| Crystal | Space group | System | Method | Remark | ¹⁷⁷Hf HFC principal value Aii (lowest in magnitude) [MHz] | ¹⁷⁷Hf A-tensor eigenvalue of intermediate magnitude [MHz] | ¹⁷⁷Hf principal hyperfine coupling constant (largest in magnitude) [MHz] |
|---|---|---|---|---|---|---|---|
| monoclinic HfO2 | P21/c | Sr on the Hf site adjacent to Zr on the Hf site, charge -1, spin 1/2, about C1 symmetry, nucleus: Hf with 7 O at 2.03 to 2.28 Å, 3.89 Å from the atom with the most spin | hybrid DFT (HSE06) | the isotropic part lacks core polarization | 4.27 | 4.39 | 14.3 |
| cubic Y2O3 | Ia-3 | Al on the Y site adjacent to Hf on the Y site, charge 0, spin 1/2, on the Y site with 6 O at a mean 2.28 Å and the Y site with 6 O at a mean 2.28 Å, about C1 symmetry, nucleus: Hf with 6 O at 2.00 to 2.20 Å, part of the defect, 5.19 Å from the atom with the most spin | hybrid DFT (HSE06) | hardly checked against measurements for such a metal; the isotropic part lacks core polarization | 13.1 | 13.2 | 13.7 |
| HfZrO4 | Pc | W on Hf's site next to interstitial H, polar orthorhombic phase, Hf and Zr in alternate (001) planes, charge -1, spin 1, about C1 symmetry, nucleus: Hf with 7 O at 2.04 to 2.28 Å, 3.34 Å from the atom with the most spin | hybrid DFT (HSE06) | hardly checked against measurements for such a metal; the isotropic part lacks core polarization | 3.87 | 4.28 | 4.92 |
| tetragonal HfSiO4 | I41/amd | vanadium on the Hf site, charge 0, spin 1/2, about D2d symmetry, nucleus: Hf with 8 O at 2.11 to 2.27 Å, 3.58 Å from the atom with the most spin, mean of 4 alike | hybrid DFT (HSE06) | hardly checked against measurements for such a metal; the isotropic part lacks core polarization | 0.99 | 1.33 | 1.59 |